SrZnOTe (P6<sub>3</sub>mc) | r²SCAN+rVV10 | net moment 0.00 μB per atom
Sc<sub>7</sub>Mg<sub>5</sub> (Cm) | r²SCAN | net moment 0.00 μB per atom
Ca<sub>2</sub>Pt<sub>3</sub>O<sub>8</sub> (C2/m) | r²SCAN | net moment 0.00 μB per atom
Al<sub>4</sub>Si (I4/m) | r²SCAN | net moment 0.00 μB per atom
Cd<sub>2</sub>Sn<sub>2</sub>SbP<sub>3</sub> (C2) | HSE06 | net moment 0.00 μB per atom
K<sub>16</sub>Na<sub>16</sub>PbO<sub>3</sub>(TeO<sub>3</sub>)<sub>15</sub> (P3) | r²SCAN | net moment 0.00 μB per atom
NaYIrO4 (Amm2) | r²SCAN (remark: the magnetic order is undecided) | net moment 0.03 μB per atom
Rb4OBr2 (P-62m) | r²SCAN+rVV10 | net moment 0.00 μB per atom
Sc<sub>2</sub>O (P-3m1) | r²SCAN | net moment 0.00 μB per atom
Nd<sub>2</sub>Co<sub>2</sub>Ga (Immm) | r²SCAN (remark: 4f moments left out) | net moment 0.48 μB per atom
layered perovskite calcium pyroniobate (P2<sub>1</sub>) | HSE06 | net moment 0.00 μB per atom
MgV<sub>4</sub>O<sub>9</sub> (P4/n) | r²SCAN+U | net moment 0.00 μB per atom
Ho3GaS6 (Cmc21) | r²SCAN+rVV10 (remark: 4f moments left out) | net moment 0.00 μB per atom
Y5CuTe4 (I4/m) | r²SCAN | net moment 0.00 μB per atom
Mg<sub>5</sub>Ag<sub>3</sub> (P4/mmm) | r²SCAN | net moment 0.00 μB per atom
La<sub>15</sub>InSi<sub>24</sub>O<sub>72</sub> (P1) | r²SCAN | net moment 0.00 μB per atom
Zr<sub>5</sub>N<sub>2</sub> (C2/c) | r²SCAN | net moment 0.00 μB per atom
Bi<sub>2</sub>OS<sub>2</sub> (P4/nmm) | vdW-DF3-opt2 | net moment 0.00 μB per atom
Li<sub>2</sub>SnSe<sub>3</sub> (Cc) | HSE06+D3 | net moment 0.00 μB per atom
Zn<sub>2</sub>Ti<sub>3</sub>O<sub>8</sub> (P6<sub>3</sub>mc) | r²SCAN | net moment 0.00 μB per atom
La<sub>3</sub>AlS<sub>6</sub> (Cmc2<sub>1</sub>) | HSE06 | net moment 0.00 μB per atom
Pb<sub>3</sub>As<sub>2</sub>Te<sub>2</sub>S<sub>4</sub> (R-3m) | r²SCAN+rVV10 | net moment 0.00 μB per atom
NaCa<sub>4</sub>Ti<sub>4</sub>TaSi<sub>5</sub>O<sub>25</sub> (P1) | r²SCAN+U | net moment 0.00 μB per atom
Zn12ZrSi5O24 (P1) | r²SCANh | net moment 0.00 μB per atom
SnTe3 (P21/m) | optB86b-vdW | net moment 0.00 μB per atom
Ho5Tl2Ga (I4/mcm) | r²SCAN (remark: 4f moments left out; the magnetic order is undecided) | net moment 0.12 μB per atom
LaGd<sub>15</sub>Bi<sub>16</sub>O<sub>48</sub> (R3) | r²SCAN (remark: the magnetic order is undecided) | net moment 0.09 μB per atom
Sc3Ti5N8 (R-3m) | r²SCAN+rVV10 | net moment 0.00 μB per atom
CuV<sub>2</sub>S<sub>4</sub> (P3m1) | r²SCAN+rVV10 | net moment 0.00 μB per atom
tetragonal ferrous sulfide | r²SCAN+rVV10 | net moment 0.00 μB per atom
CuGeSiP<sub>3</sub> (Cm) | r²SCAN+rVV10 | net moment 0.00 μB per atom
trigonal Ga₂TcSc₃ (P3̄m1) | r²SCAN | net moment 0.00 μB per atom